Computed values

When BaCd2As2S6 (space group Cmce, #64) is calculated with r²SCAN+rVV10, the energy separation between the two highest valence bands is 0.00 eV.

We ran r²SCAN on CeMgN2 (space group Pnma, #62) and found that its energy separation between the two highest valence bands is 0.00 eV.

We ran r²SCAN+rVV10 on Rb3Tl3CdBr8 (space group R-3m) and found that its energy separation between the two highest valence bands is 0.00 eV.

When BaCaAsCl (space group R3m, #160) is calculated with r²SCAN+rVV10, the energy separation between the two highest valence bands is 0.00 eV.

We ran r²SCAN on cuspidine (Ca4Si2O7F2) and found that its energy separation between the two highest valence bands is 0.00 eV.

When MgAuO2 (space group P-1, #2) is calculated with r²SCAN, the energy separation between the two highest valence bands is 0.77 eV.

We ran r²SCAN+rVV10 on C8H6N2O3 (space group P2_1/c, #14) and found that its energy separation between the two highest valence bands is 0.00 eV.

We ran r²SCAN on LaTiNbO6 (space group C2) and found that its energy separation between the two highest valence bands is 0.02 eV.

When Rb4AuHBr2 (space group P2/m, #10) is calculated with r²SCAN+rVV10, the energy separation between the two highest valence bands is 0.73 eV.

We ran r²SCAN on RbF (space group Pm-3m) and found that its energy separation between the two highest valence bands is 0.00 eV.

We ran r²SCAN on scheelite-type SmAsO4 and found that its energy separation between the two highest valence bands is 0.00 eV.

When CuGa5Te8 (space group P-42m, #111) is calculated with r²SCAN+rVV10, the energy separation between the two highest valence bands is 0.00 eV.